First-principles data

In8P3As5 in Pm, ordered Pm structure with 42% unlike-atom pairs by SevenNet-0 (machine-learned potential) => energy measured from that of the Amm2 ordering with an unlike-pair fraction of 42% 0.265 meV per atom